According to r²SCAN, ruthenium metal (Ru) (space group #194) (in shear on (10-10) along [0001], other stresses relaxed) has a bond length d of the most stretched Ru–Ru pair at a shear strain of 0% of 2.641 Å, a bond length d of the most stretched Ru–Ru pair at a shear strain of 1.4% of 2.659 Å, a bond length d of the most stretched Ru–Ru pair at a shear strain of 3.5% of 2.689 Å, a bond length d of the most stretched Ru–Ru pair at a shear strain of 7% of 2.746 Å, a bond length d of the most stretched Ru–Ru pair at a shear strain of 10.5% of 2.823 Å and a bond length d of the most stretched Ru–Ru pair at a shear strain of 12.2% of 2.872 Å.